First-principles data

| formula | space group | system | theory | remark | A_iso(²⁰⁹Bi) [MHz] | b for ²⁰⁹Bi (A∥ = a + 2b) [MHz] |
|---|---|---|---|---|---|---|
| orthorhombic Si2N2O | Cmc21 | Bi on the Si site (Bi_Si), charge 0, spin 1/2, about C1 symmetry, nucleus: Bi with 1 O at 2.10 Å and 3 N at 2.10 to 2.12 Å, part of the defect, 2.1 Å from the atom with the most spin | PBEsol on HSE06 geometries | the isotropic part lacks core polarization | 17572 | 54.0 |
| Si | - | Au on a lattice site complexed with Bi on a lattice site (Au_Si–Bi_Si), charge +1, spin 3/2, about C3v symmetry, nucleus: Bi with 3 Si at 2.62 Å and 1 Au at 2.75 Å, part of the defect, 2.75 Å from the atom with the most spin | DD-PBE0 on HSE06 geometries | the ground state is unsure; the isotropic part lacks core polarization | 632 | 70.9 |